Calculated properties

We ran a mean-field microkinetic model on rev-vdW-DF2 (worse than guessing on published processes) on thermal ALD of Ru on Ru(0001) from Ru(hfac)2(CO)2, then N2O (doses: 10 Pa for 2 s then 100 Pa for 10 s, with 5 s purges, hfac: hexafluoroacetylacetonate) (remark: this model missed its lab check; the model has no sink for the precursor's carbon, so any that stays limits growth; no growth of Ru, with solid C favoured; that may be false, as this functional puts deposition too far uphill) and found that its net Ru growth per cycle (100 °C) is 0.00 atoms/nm².